Calculated properties

cleavage of the Au(N₂)–Cl bond in gas-phase AuCl(N₂) by PBE0-D3(BJ)//ωB97X-D3(BJ) (remark: not checked against measurements; a ligand is only loosely held, with no true bond) => BDE at 0 K 4.16 eV